First-principles data

K2BaO2 in P-3m1, trigonal; DFT-PBEsol (remark: doubtful: two programs disagree under PBEsol); directionally averaged hole effective mass (harmonic mean) 2.607 mₑ
BiHBr2 in P63/mmc, hexagonal, constrained to the YHBr2 lattice; HSE06+D3 (remark: without LO-TO splitting); highest phonon wavenumber at q = 0 (without LO–TO splitting) 790 cm^-1
SrCo3AlGa in P63/mmc, hexagonal; DFT (r2SCAN); mass per unit volume 6.129 g/cm3; mean NN distance 2.578 Å; a-axis length 5.469 Å; lattice constant c 7.554 Å; average distance between Ga and its 6 nearest neighbours 2.462 Å; average distance between Al and its 6 nearest neighbours 2.462 Å
Cd2Zn3SSe4 in R3m, rhombohedral, biaxially strained by -3% in the (11-20) plane; DFT-PBEsol; strain energy per atom 13.92 meV atom⁻¹; average in-plane stress (σxx + σyy)/2 (tensile > 0) -3.082 GPa
V2CuC in R3m, rhombohedral; DFT-PBEsol; bulk resistivity × MFP, directional mean 8.445 10⁻¹⁶ Ω m²; ab-plane ρ × λ 7.989 10⁻¹⁶ Ω m²; bulk resistivity × MFP, c direction 9.534 10⁻¹⁶ Ω m²; Hill-averaged Poisson ratio 0.357; polycrystalline longitudinal elastic wave velocity vl 6.340 km s⁻¹; S-wave velocity of the polycrystalline material 2.986 km s⁻¹
RbBa2TaO5 in Immm, on the lattice of RbSr2TaO5; hybrid DFT (HSE06); theoretical minimum vertical band gap 5.060 eV
SrSnSeO6 in P312; r2SCANh; theoretical minimum vertical band gap 3.994 eV
HfAgZnIn in P4mm, tetragonal; HISS (remark: without LO-TO splitting); highest phonon wavenumber at q = 0 (without LO–TO splitting) 176 cm^-1